{"formula": "MnPd7", "sg": "Fm-3m", "xc": "DFT-r2SCAN", "atomic volume [Å3/atom]": 14.9}
{"formula": "Sr2Si5N8", "sg": "Cc", "xc": "r²SCAN+rVV10", "elastic shear modulus [GPa]": 101, "modulus of elasticity in tension [GPa]": 253}
{"formula": "Sr2Al6O11", "sg": "Pnnm", "case": "temperature: 300", "xc": "Boltzmann equation in PET-MAD, on a structure that the potential relaxed and DFT didn't", "relative coherence contribution to the lattice thermal conductivity at 300 K (BTE, machine-learned potential) [%]": 29.23, "four-phonon scattering fraction for heat-carrying phonons at 300 K (BTE, MLIP) [%]": 6.5, "MFP below which phonons contribute 50% of κ_lat at 300 K (ML potential, BTE) [nm]": 9.1, "lattice thermal conductivity along the a axis at 300 K from the Boltzmann transport equation with a machine learning interatomic potential [W/mK]": 3.50, "MLIP-based phonon thermal conductivity in the b direction at 300 K from Boltzmann transport theory [W/mK]": 2.40, "lattice thermal conductivity κ_L in the c direction at 300 K from the phonon BTE with a machine learning interatomic potential [W/mK]": 3.10}
{"formula": "phosphorus oxynitride(100) surface", "sg": "I212121", "xc": "r²SCAN+rVV10", "surface energy per unit area [J m⁻²]": 1.42}
{"formula": "K2Mg5In3", "sg": "I4/mmm", "xc": "DFT-r2SCAN", "crystal density [g/cm3]": 3.12, "decomposition energy (negative if stable) [meV per atom]": 8, "cohesive energy [eV atom⁻¹]": 1.89, "Fermi-level density of states [per eV per atom]": 0.31}
{"formula": "Ba3Au4Sn4", "sg": "Immm", "xc": "DFT-r2SCAN", "elastic shear modulus [GPa]": 18, "modulus of elasticity in tension [GPa]": 49}
{"formula": "Ba4PdO6", "sg": "R-3c", "xc": "HSEsol", "atomic volume [Å3/atom]": 16.7}
{"formula": "luberoite (Pt5Se4)", "xc": "DFT-r2SCAN", "magnetization M [μB per atom]": 0.00}
{"formula": "Y4Fe2InGe4", "sg": "C2/m", "xc": "DFT-r2SCAN", "crystal density [g/cm3]": 6.45, "decomposition energy (negative if stable) [meV per atom]": 11, "cohesive energy [eV atom⁻¹]": 4.69, "Fermi-level density of states [per eV per atom]": 0.38}
{"formula": "Ho6Tl2C", "sg": "Fm-3m", "xc": "DFT-r2SCAN", "remark": "4f moments left out; the magnetic order is undecided", "maximum local magnetic moment [Bohr magnetons]": 0.05, "saturation magnetic polarisation J_s [T]": 0.04, "Fermi-level spin polarization magnitude [%]": 9}
{"formula": "smithsonite (zinc carbonate)", "xc": "rev-vdW-DF2", "heat of formation [eV atom⁻¹]": -1.52, "measured": "formation enthalpy = -1.673 eV/atom (298 K)"}
{"formula": "CoRu3", "sg": "Cmmm", "xc": "r²SCAN+DMFT at 600 K with a fixed double counting", "remark": "with mostly assumed scattering", "κ_e(600 K) from paramagnetic DMFT [W/mK]": 132.7}
{"formula": "ZnIn2SnAs4", "sg": "I-42m", "xc": "DFT-r2SCAN", "elastic shear modulus [GPa]": 32, "modulus of elasticity in tension [GPa]": 81}
{"formula": "AuScO2", "sg": "P63/mmc", "xc": "DFT-HSE06", "computed minimum vertical gap between the valence and conduction bands [eV]": 3.01}
{"formula": "InAl4Sb5", "sg": "Imm2", "xc": "Boltzmann equation in r²SCAN+rVV10", "wave-like tunneling fraction of the lattice thermal conductivity at 300 K from the Boltzmann transport equation with r2SCAN [%]": 0.80, "max/min LTC anisotropy at 300 K (DFT-r2SCAN + BTE)": 1.50, "300 K lattice thermal conductivity (LTC) in the lowest-κ direction from r2SCAN Boltzmann transport calculations [W/mK]": 15.79, "mean fractional phonon linewidth at T = 300 K from r²SCAN Boltzmann transport calculations [%]": 0.38, "direction-averaged lattice thermal conductivity κ_L at 300 K from dispersion-corrected r2SCAN [W/mK]": 19.1}
{"formula": "InZr3N2", "sg": "P63/mmc", "case": "gap: HSE06, wavelength: 193, period: 100, width: 30, height: 150", "xc": "an index that was given by hand", "remark": "with an index that was given by hand", "wire-grid polarizer extinction ratio at 193 nm [dB]": 15.8, "TM transmittance of the wire-grid polarizer at 193 nm [%]": 26, "Re(ñ) of the film at 193 nm": 1.42, "imaginary refractive index k of the film at 193 nm": 1.52}
{"formula": "Ag2HgGeTe3S", "sg": "P1", "case": "(001) surface", "xc": "DFT-r2SCAN", "remark": "may be polar", "surface energy per unit area [J m⁻²]": 0.28}
{"formula": "La2Mg3Al", "sg": "R-3m", "xc": "DFT-r2SCAN", "atomic volume [Å3/atom]": 26.4}
{"formula": "Gd2InSbO7", "sg": "Imma", "xc": "DFT-r2SCAN", "remark": "without LO-TO splitting", "highest-frequency Γ mode without LO–TO splitting [1/cm]": 783}
{"formula": "In3PS3", "sg": "Pmn21", "xc": "LAK", "atomic volume [Å3/atom]": 28.0}
{"formula": "Bi2Fe4O9", "sg": "Pbam", "xc": "DFT-r2SCAN", "QS of ⁵⁷Fe [mm/s]": 0.79}
{"formula": "TaWSe4", "sg": "P-6m2", "case": "gap: HSE06, wavelength: 450, period: 100, width: 30, height: 150", "xc": "Meep, on r²SCAN", "wire-grid polarizer extinction ratio at 450 nm [dB]": 19.2, "TM transmittance of the wire-grid polarizer at 450 nm [%]": 79}
{"formula": "Zn3SeS2", "sg": "Fdd2", "xc": "DFT-HSE06", "computed energy band gap [eV]": 3.05}
{"formula": "Mg2ZnTe3", "sg": "Cc", "xc": "DFT-HSE06", "heat of formation [eV atom⁻¹]": -0.89}
{"formula": "IrCu3", "sg": "R-3m", "xc": "DFT-r2SCAN", "atomic volume [Å3/atom]": 12.4}
{"formula": "Zr8O3N", "sg": "P2/m", "case": "(11-1) surface", "xc": "DFT-r2SCAN", "surface energy per unit area [J m⁻²]": 2.03}
{"formula": "AuSi", "sg": "Pnma", "case": "(010) surface", "xc": "DFT-r2SCAN", "work function [eV]": 4.74}
{"formula": "CuHgMn2O6", "sg": "C2/m", "xc": "r²SCAN+U", "computed minimum vertical gap between the valence and conduction bands [eV]": 1.59, "computed fundamental gap including spin–orbit effects [eV]": 1.23}
{"formula": "Mg2Si", "sg": "Fm-3m", "case": "gap: HSE06, wavelength: 326, period: 90, width: 27, height: 134", "xc": "r²SCAN+rVV10 with the gap of HSE06, with independent particles", "Re(ñ) of the film at 326 nm": 2.57, "imaginary refractive index k of the film at 326 nm": 4.38}
{"formula": "(NO2)PtF6(010) surface", "sg": "Cmmm", "xc": "r²SCAN+rVV10", "work function [eV]": 7.94}
{"formula": "Cs2Hg3I8", "sg": "Cm", "xc": "DFT-HSE06", "computed minimum vertical gap between the valence and conduction bands [eV]": 2.61, "computed fundamental gap including spin–orbit effects [eV]": 2.31}
{"formula": "GdRh", "sg": "Pm-3m", "case": "(111) surface", "xc": "DFT-r2SCAN", "surface energy per unit area [J m⁻²]": 1.36}